barium disulfide in Cmmm, (100) facet, film 10.8 angstroms in thickness; PBEsol+D3; work function: 3.29 eV
TiCoSi in P-62m, (10-10) facet, film 10.3 angstroms in thickness; DFT (PBEsol); work function: 4.00 eV
YSc2N3 in P-3m1, (10-10) facet, film 8.4 angstroms in thickness; AM05; work function: 3.01 eV
rutile vanadium dioxide in P42/mnm, (100) facet, film 4.6 angstroms in thickness; DFT (r2SCAN) (remark: doubtful); work function: 5.49 eV [experimental value: VO2 (P21/c): work function 4.81 eV]
L11 PtAg in R-3m, (10-10) facet, film 4.1 angstroms in thickness; DFT (PBEsol); work function: 5.30 eV
yttrium, film, in (0001) orientation,, thickness ≈ 11 Å; DFT (PBE); work function: 3.27 eV
Pd2PtCo3O6, (100) film, about 13 Å thick (on the ordered crystal's own axes), with S for the outermost O; DFT-LDA; work function: 5.52 eV
tungsten carbide in P63/mmc, (10-10) facet, film 7.6 angstroms in thickness; DFT (PBEsol); work function: 4.68 eV [experimental value: WC (P-6m2): work function 4.3 eV (approximate value)]
WGeSi in I4mm, (100) facet, film 6.6 angstroms in thickness; DFT (PBE); work function: 4.85 eV
AlSb in I-4m2, (100) surface, 5.5 Å film; DFT (r2SCAN); work function: 4.16 eV [experimental value: AlSb (zincblende, F-43m): work function 4.86 eV]
AuAg in P-6m2, (11-20) facet, film 7.3 angstroms in thickness; DFT (PBE); work function: 4.69 eV
Ni2AsBi in P-6m2, (11-20) facet, film 5.7 angstroms in thickness; DFT (PBEsol); work function: 4.52 eV
MoPI in P63mc, 2D form, 2 ML; r2SCAN+D3(BJ) (remark: doubtful); work function: 3.32 eV
germanium telluride, film, in (100) orientation,, roughly 12 Å in thickness, outermost Ge sites occupied by Pb; r2SCAN+rVV10; work function: 5.52 eV
Co2NiSi6 in P-3m1, (11-20) facet, film 5.7 angstroms in thickness; DFT (r2SCAN); work function: 4.94 eV
HfSnS2Se2, neutral Sn-on-S antisite in a sheet, 36-atom cell; DFT (r2SCAN) (remark: doubtful); work function: 5.40 eV